Calculated properties

Formula, Space group, Theory, Result
Ba3SeS2, "P-3m1, trigonal", r2SCAN+rVV10, band gap pressure coefficient -35.0 meV/GPa; calculated ∂E_g/∂(ln V) 1.56 eV; calculated volume deformation potential of the minimum direct band gap 2.06 eV; bulk modulus B 44.5 GPa
SrMg2Zn4, I4/mmm, r²SCAN, bulk elastic modulus 50 GPa
HfSn2, P6222, r²SCAN, DOS at the Fermi level 0.38 per eV per atom
RbNiNpS3, "P21/m, monoclinic", r2SCAN+rVV10, DOS at the Fermi level 0.23 per eV per atom